DFT results

formula & system & functional & remark & thermodynamic threshold energy at 0 K [eV] \\
\hline
dissociative electron attachment to gas-phase CHF$_2$CN yielding H⁻ and CF$_2$CN & parent molecule: difluoroacetonitrile & r2SCAN-D4//ωB97X-D3(BJ) & not checked against measurements & 3.07 \\
the gas-phase dissociative electron attachment e⁻ + BHI2 → BI2⁻ + H & - & ωB97M-V//ωB97X-D3(BJ) & not checked against measurements & 2.42 \\
GeCl⁺ + I + 2e⁻ channel in electron ionization of gaseous GeClI & - & B2GP-PLYP-D3(BJ)//ωB97X-D3(BJ) & not checked against measurements & 10.13 \\
gas-phase reaction e + SiHFClI → SiFClI + H⁺ + 2e & - & B2GP-PLYP-D3(BJ)//ωB97X-D3(BJ) & not checked against measurements & 17.34 \\
the gas-phase dissociative ionization e⁻ + AsClBr2 → AsBr2⁺ + Cl + 2 e⁻ & - & B2GP-PLYP-D3(BJ)//ωB97X-D3(BJ) & not checked against measurements & 11.40 \\
gas-phase ion-pair formation e⁻ + AcOnBu → nBu⁺ (rearranged) + OAc⁻ + e⁻ & parent molecule: butyl acetate & B2GP-PLYP-D3(BJ)//ωB97X-D3(BJ) & not checked against measurements & 7.58 \\
the gas-phase dissociative ionization e⁻ + AlF2Cl → AlFCl⁺ + F + 2 e⁻ & - & ωB97M-V//ωB97X-D3(BJ) & not checked against measurements & 14.74 \\
gas-phase dissociative ionization e⁻ + AsH(NHMe)2 → AsH(NHMe) + NHMe⁺ (rearranged) + 2 e⁻ & - & B2GP-PLYP-D3(BJ)//ωB97X-D3(BJ) & not checked against measurements & 8.52 \\
gas-phase dissociative electron attachment e⁻ + MoCp(OH) → Mo(OH)⁻ + Cp & - & PBE0-D3(BJ)//ωB97X-D3(BJ) & not checked against measurements & 3.45 \\
dissociative electron ionisation of an isolated Co(SiH$_3$)(CO)$_2$ molecule into Co(CO)$_2$⁺, neutral SiH$_3$ and 2 outgoing electrons & - & r2SCAN-D4//ωB97X-D3(BJ) & not checked against measurements; a ground state's spin is unsure & 9.13 \\
gas-phase reaction e + InH(NH$_3$) → NH$_3$⁺ + InH + 2e & - & PBE0-D3(BJ)//ωB97X-D3(BJ) & not checked against measurements & 10.41 \\
dissociative electron attachment to gas-phase RhOCl yielding O⁻ and RhCl & - & r2SCAN-D4//ωB97X-D3(BJ) & not checked against measurements & 2.83 \\
gas-phase dissociative electron attachment e⁻ + BMe2(PH3) → BMe2⁻ + PH3 & - & r2SCAN-D4//ωB97X-D3(BJ) & not checked against measurements & 1.16 \\
gas-phase ion-pair formation e⁻ + In(O)Me → InO⁻ + CH3⁺ + e⁻ & - & ωB97M-V//ωB97X-D3(BJ) & not checked against measurements & 9.79 \\
the gas-phase dissociative electron attachment e⁻ + WF5(OiPr) → WF5 + OiPr⁻ & - & r2SCAN-D4//ωB97X-D3(BJ) & not checked against measurements & 2.55 \\
electron-impact ion-pair formation from gas-phase LaO(OH) giving La(OH)⁺ and O⁻ & - & B2GP-PLYP-D3(BJ)//ωB97X-D3(BJ) & not checked against measurements & 11.18 \\
the gas-phase dissociative electron attachment e⁻ + TeO2F → TeO2 + F⁻ & - & r2SCAN-D4//ωB97X-D3(BJ) & not checked against measurements & -0.67 \\
gas-phase dissociative electron attachment e⁻ + CoCp(PH3) → Co(PH3)⁻ (rearranged) + Cp & - & PBE0-D3(BJ)//ωB97X-D3(BJ) & not checked against measurements & 2.69 \\
gas-phase dissociative electron attachment e⁻ + Pt(CO)3(NH3) → Pt(CO)2(NH3)⁻ (as loosely held pieces) + CO & - & ωB97M-V//ωB97X-D3(BJ) & not checked against measurements & 0.05 \\
the gas-phase dissociative electron attachment e⁻ + AsH2(OEt) → AsH2⁻ + OEt & - & ωB97M-V//ωB97X-D3(BJ) & not checked against measurements; a structure keeps a stray imaginary mode & 1.58 \\
the gas-phase dissociative electron attachment e⁻ + GeFCl2 → GeCl2⁻ + F & - & ωB97M-V//ωB97X-D3(BJ) & not checked against measurements & 1.69 \\
the gas-phase dissociative electron attachment e⁻ + HfCpBr → HfBr + Cp⁻ & - & ωB97M-V//ωB97X-D3(BJ) & not checked against measurements; a ground state's spin is unsure; spin-contaminated & 2.90 \\
gas-phase dissociative electron attachment e⁻ + SiPhCl2 → SiCl2⁻ + Ph & - & PBE0-D3(BJ)//ωB97X-D3(BJ) & not checked against measurements & 1.28 \\
gas-phase dissociative ionization e⁻ + SiCl2(OMe) → SiCl2 + OCH3⁺ (rearranged) + 2 e⁻ & - & B2GP-PLYP-D3(BJ)//ωB97X-D3(BJ) & not checked against measurements & 10.28 \\
dissociative electron ionisation of an isolated Cu(NH$_2$)$_2$ molecule into Cu(NH$_2$)⁺, neutral NH$_2$ and 2 outgoing electrons & - & r2SCAN-D4//ωB97X-D3(BJ) & not checked against measurements; the double hybrid and the other functionals disagree & 11.03 \\
gas-phase ion-pair formation e⁻ + AuCl(PMe3) → Au(PMe3)⁺ + Cl⁻ + e⁻ & - & PBE0-D3(BJ)//ωB97X-D3(BJ) & not checked against measurements & 6.69 \\
ion-pair production in the gas phase (e + SnF$_4$(AsH$_3$) → AsH$_3$⁺ + SnF$_4$⁻ + e) & - & PBE0-D3(BJ)//ωB97X-D3(BJ) & not checked against measurements & 7.68 \\
dissociative electron attachment to gas-phase HfF$_2$(NH$_2$) yielding F⁻ and HfF(NH$_2$) & - & CCSD(T)//ωB97X-D3(BJ) & not checked against measurements; the spin-orbit correction may lower a closed shell slightly too much & 3.26 \\
dissociative electron attachment to gas-phase MoO$_2$Cl yielding Cl⁻ and MoO$_2$ & - & CCSD(T)//ωB97X-D3(BJ) & not checked against measurements; some of this molecule's thresholds have a large triples correction & 1.08 \\
dissociative electron attachment to gas-phase PCl$_3$ yielding Cl⁻ and PCl$_2$ & - & ωB97M-V//ωB97X-D3(BJ) & not checked against measurements & -0.27 \\
electron-impact ion-pair formation from gas-phase ReS$_2$ giving ReS⁺ and S⁻ & - & B2GP-PLYP-D3(BJ)//ωB97X-D3(BJ) & not checked against measurements; spin-contaminated & 11.40 \\
the gas-phase ion-pair formation e⁻ + ZnMe(tBu) → ZnMe⁻ + tBu⁺ + e⁻ & - & B2GP-PLYP-D3(BJ)//ωB97X-D3(BJ) & not checked against measurements & 8.48 \\